Simulation summary

We ran rev-vdW-DF2//r2SCAN+rVV10 on bis(ethylcyclopentadienyl)ruthenium adsorbed on a full inhibitor layer of bis(dimethylamino)dimethylsilane (bound by SiMe2(NMe2)2 + H* → SiC4H12N* + C2H7N; 2.3 per nm²), less one molecule per cell, on hydroxylated m-ZrO2(-111) slab carrying 4.5 bridging OH per nm² (in-plane cell area 1.33 nm²) (remark: not checked against measurements) and found that its molecular adsorption energy (negative if bound) is -1.00 eV.
When substitutional O2 on the S site in freestanding single-layer 1T-ZrS2 is calculated with dielectric-dependent range-separated hybrid r2SCAN (remark: the defect holds the carrier little better than the perfect sheet does; the same atoms are lower as another defect; such values missed their lab check), the transition level above valence band (+2/0) is 0.40 eV, the transition level below conduction band (+2/0) is 2.46 eV and the transition level relative to the vacuum level (+2/0) is -7.11 eV.
We ran HSE06 ΔSCF on r2SCAN+rVV10 geometries on an O atom (in Cl3HHfLaO2; bonded to Hf and La) of the adsorbed product of the step La-O-H* + HfCl4 → La-O-HfCl3* + HCl (earlier: LaCp3 binds at O-H and loses Cp as CpH, then H2O replaces the grafted group's Cp with OH, releasing CpH (twice)) on SiO2(101) (α-cristobalite, single SiOH: 4.9 nm⁻²) (coverage 0.61 × 10¹⁴ cm⁻²) (remark: its lab check passed, but had no case like this; the product may have lower forms) and found that its core-level O 1s binding energy (from the vacuum level of the adsorbate-free surface, calibrated to one measured line) is 535.37 eV and its core-level O 1s binding-energy shift (relative to the substrate's own line) is -2.59 eV.
When the reaction HfCl4 → HfCl3* + Cl* at a full inhibitor layer of butanethiol (bound by BuSH + OH* → C4H9S* + H2O; 3.3 per nm²) on amorphous HfO2 with 6.7×10¹⁴ OH/cm² (surface cell area 1.19 nm², p = 10 Pa) is calculated with transition-state theory on r2SCAN+rVV10 (remark: not checked against measurements; an unconfirmed saddle; one patch of a glass that a learned potential made; the product can fall back, so it assumes a further step that takes 1 s; with estimated vibrations), the log10 of the net rate per site in s⁻¹, ignoring competing reactions (150 °C) is -7.8, the log10 of the net rate per site in s⁻¹, ignoring competing reactions (250 °C) is -6.3 and the log10 of the net rate per site in s⁻¹, ignoring competing reactions (350 °C) is -7.1.
When an m-Hf0.5Zr0.5O2 (110) slab in vacuum (P21/c, 8 cation layers) (Hf and Zr ordered in alternating planes, 3 × (O → NH) per face per 38 Å² surface cell) is calculated with r2SCAN+rVV10 (remark: not checked against measurements), the surface energy (mean of both faces, relative to the crystal and free NH3 and H2O at 0 K) is 3.19 J/m², the energy relative to the bulk monoclinic (P21/c) phase and free NH3 and H2O at 0 K is 951.2 meV per cation, the energy of the crystal that it was cut from relative to the bulk monoclinic (P21/c) phase is 0.4 meV per cation and the energy change from the bare film (per O replaced by NH, taking up NH3 and giving off H2O, negative if favorable) is 1.102 eV.
We ran DFT (r2SCAN) on the Σ15 (5-12)[11-2] symmetric tilt grain boundary in fcc Al (remark: this method missed its lab check) and found that its grain boundary energy is 0.623 J/m² and its excess volume per area is 0.47 Å.
When rhodium substituting for silicon in 4H-silicon carbide (4H polytype, Si(h) site, q = +1, no phonon-carrier scattering, defect concentration 1×10²⁰ cm⁻³) is calculated with r2SCAN + T-matrix and Boltzmann transport (remark: this method missed its lab check on dopants that give free carriers; the defect's scattering is probably a little low), the mean phonon-defect scattering rate (2 THz) is 0.87 ns⁻¹, the mean phonon-defect scattering rate (3 THz) is 9.5 ns⁻¹, the mean phonon-defect scattering rate (4 THz) is 200 ns⁻¹, the mean phonon-defect scattering rate (6 THz) is 110 ns⁻¹, the mean phonon-defect scattering rate (8 THz) is 63 ns⁻¹ and the mean phonon-defect scattering rate (12 THz) is 82 ns⁻¹.
We ran harmonic transition-state theory on optB88-vdW//rev-vdW-DF2 on the conversion of Al(N(CH3)2)2* and RhF6* into Al(N(CH3)2)2F* and RhF5* on aluminum/rhodium-terminated RhAl(110) (remark: the same calculation in rev-vdW-DF2 missed its lab check on barriers; the path may rise further; only an estimate, as no saddle converged; further bonds break past the saddle) and found that its log10 of the backward rate constant in s⁻¹ (300 °C, per site at unit coverages) is -25.4.
We ran r2SCAN-D4//ωB97X-D3(BJ) on the gas-phase dissociative electron attachment e⁻ + GaEt2 → GaEt + C2H5⁻ (remark: not checked against measurements) and found that its thermochemical threshold energy at 0 K is 1.69 eV.
We ran rev-vdW-DF2 on an ordered monolayer of the aminosilane C15H35NSi (O-H* + R-SiMe2(NMe2) → O-SiMe2R* + HNMe2, R = undecyl) on hydroxylated (0001) surface of α-Al2O3 with a bridging OH coverage of 15.3 per nm² (surface density 2.04 molecules per nm², 2 in each cell) (remark: this kind of calculation missed its lab check) and found that its monolayer thickness (from the uncoated surface's top atom to the molecules', not counting H) is 9.6 Å.
When a Zn atom (neighbours O at 1.93, 1.95 and 1.95 Å; nearest metal Ga at 2.70 Å; 2.26 Å from the defect) at an O vacancy (charge +1; the missing O was bonded to 2 Ga and 3 Zn; nearest metals Ga at 1.6 Å, Zn at 2.3 Å, Zn at 2.4 Å, Ga at 2.4 Å and Zn at 2.4 Å) in reduced-density amorphous InGaZnO4 (ρ = 5.53 g cm⁻³) is calculated with HSE06 on r2SCAN geometries (remark: not checked against measurements; a learned potential made the glass; the isotropic part lacks core polarization; this form is never the stable one in HSE06), the isotropic ⁶⁷Zn hyperfine coupling is 5.7 MHz, the principal ⁶⁷Zn hyperfine value (smallest in size) is 1.1 MHz, the principal ⁶⁷Zn hyperfine value (middle in size) is 4.8 MHz and the principal ⁶⁷Zn hyperfine value (largest in size) is 11.2 MHz.
When the reaction SiH3(nBu) → C4H11Si* + H* (by C-H scission; SiH3(nBu) = butylsilane) on clean W(110) surface (in-plane cell area 1.13 nm²) is calculated with optB88-vdW//r2SCAN+rVV10 (remark: r2SCAN+rVV10 missed its lab check on barriers; a lower path may exist), the activation barrier (from the adsorbed state) is 0.89 eV and the transition-state energy (relative to the separated reactants) is -1.95 eV.
When orthorhombic Cs5Cd2Tl11 intermetallic (space group Amm2) (relaxed using the r2SCAN functional, a the shortest axis and b the longest) is calculated with r2SCAN+SOC, the ballistic conductance per area (across the (001) plane) is 0.0186 ×10¹⁵ S/m², the ballistic conductance per area (across the (100) plane) is 0.109 ×10¹⁵ S/m², the ballistic conductance per area (across the (010) plane) is 0.0235 ×10¹⁵ S/m², the ballistic conductance per area (across the (110) plane) is 0.105 ×10¹⁵ S/m², the ballistic conductance per area (across the (101) plane) is 0.101 ×10¹⁵ S/m² and the ballistic conductance per area (across the (011) plane) is 0.0213 ×10¹⁵ S/m².
We ran PBE0-D3(BJ)/SMD//B3LYP-D4 with no outer waters on the aqueous conversion of [Ni(C2H8N2)(OH)(H2O)3]⁺ (octahedral, triplet, ligand bound by 2 amine N) to [Ni(C2H8N2)(OH)(H2O)2]⁺ (square pyramidal, triplet, ligand bound by 2 amine N) (balanced by liquid water; ligand, in any protonation state: ethylenediamine) (remark: not checked against measurements) and found that its standard Gibbs energy change at 25 °C is 2.5 kJ/mol.
We ran DD-r2SCAN + one-dimensional multiphonon theory with HSE06 coupling on a platinum interstitial in beta-silicon nitride (space group P63/m) (total spin moment of 0 μB in the +2 charge state and 1 μB in the +1 charge state) (remark: the spin is unsure; a lower electronic state was found; such values missed their lab check badly, and real capture can be far faster) and found that its direct multiphonon capture cross-section at 300 K (hole capture at charge +1) is 1.4e-20 cm².
When the reaction MoO2I2* → MoOI2* + O* on Mo(110) precovered with 23.2 B per nm² (1.12 nm² cell) is calculated with harmonic transition-state theory on RPBE//rev-vdW-DF2 (remark: the path may rise further; only an estimate, as no saddle converged; may be too fast, as any rise to the separated fragments isn't counted), the log10 of the forward rate constant in s⁻¹ (200 °C) is 7.7, the log10 of the forward rate constant in s⁻¹ (300 °C) is 8.5, the log10 of the forward rate constant in s⁻¹ (400 °C) is 9.0 and the log10 of the reaction probability per collision from the gas (300 °C) is -6.0.